Calculated properties

- CoSi2, (331)-oriented surface, CaF2 type, unreconstructed, vicinal of (111), intact Si-Co-Si terrace layer, 2nd lowest-energy edge (PBEsol, midpoint μ), min. CN = 4 at Si, ΔN_Si = +1 per period vs. bulk + terraces: RPBE on rescaled PBEsol geometries (remark: not checked against measurements) electron work function 5.08 eV
- Rh2Si in Pnma, (111) surface, outer planes as cut: Rh/Si/Si/Rh at depths of 0.0/0.1/0.3/0.9 Å, axes: 5.5 × 3.9 × 7.4 Å: rev-vdW-DF2 (remark: not checked against measurements) electron work function 5.10 eV
- NiSi in Pnma, (102)-oriented surface, outer planes as cut: Si/Si/Ni/Si at depths of 0.0/0.1/0.3/0.4 Å, axes: 5.2 × 3.4 × 5.6 Å: optB88-vdW//rev-vdW-DF2 (remark: not checked against measurements) electron work function 4.88 eV [measured: NiSi (Pnma): work function 4.82 eV]
- Cu in Fm-3m, cleavage along a (111) plane decorated with H interstitials, hydrogen sheet concentration 4.52/nm², equivalent to 1 in every 4 primitive planar cells, neutral supercell, split at an interlayer distance of 2.06 Å and then relaxed, H on the exposed face: r²SCAN electron work function (of the face with H) 4.83 eV